Sr3Sc2Li2O5Se2 (space group I4/mmm) | DFT-PBEsol | bulk modulus B0 78 GPa
Na2AgPO4 (space group I-42m) | DFT-PBEsol | elastic tensor component C13 49.46 GPa | elastic tensor component C33 85.26 GPa | elastic tensor component C44 24.48 GPa | νH 0.354 | isotropic aggregate VP 4.991 km s⁻¹ | transverse elastic wave velocity in the polycrystal 2.371 km s⁻¹